{"compound": "GeZn₃", "space_group": "No. 221", "method": "r²SCAN+D3(BJ)+SOC", "remark": "doubtful", "mean magnitude of the group velocity on the Fermi surface [10⁵ m/s]": 13.47}
{"compound": "AuCu₄Sn₃", "space_group": "No. 25", "method": "r2SCAN", "E_form [eV per atom]": 0.06}
{"compound": "Mo₃O₁₂W", "space_group": "No. 8", "system": "+2.4% biaxial strain in the (001) plane", "method": "PET-MAD-S 1.6 (machine-learned potential)", "strain energy Es [meV/atom]": 5.816, "⟨σ∥⟩ (tension positive) [GPa]": 2.167}
{"compound": "Ni2PdGe", "space_group": "P4/mmm", "method": "r2SCAN", "mean density of states in a window of roughly ±0.2 eV centred on EF [states/eV per atom]": 0.519, "mean magnitude of the group velocity on the Fermi surface [10⁵ m/s]": 1.717}